DFT results

AlScZn3S6 [R3m] by GAM => calculated Eg^dir 1.184 eV
TiMnF6 [Fm-3m] by AM05 (remark: without LO-TO splitting) => highest optical phonon frequency at Γ 621 cm-1
ordered Ga0.5Al0.5P0.25Sb0.75 [Cm] by DD-r2SCANH => calculated Eg^dir 1.170 eV
AuO2F6 [P-1] by r2SCAN+D3(BJ)-ATM => magnetization M 0.11 μ_B/atom